Computed values

| formula | symmetry | theory | volume [Å³/atom] |
|---|---|---|---|
| KNaLa2Ag(BO3)3 | Ima2, No. 46 | r²SCANh | 13.1 |
| SrMg2N2 | P-3m1, No. 164 | HSE06 | 14.2 |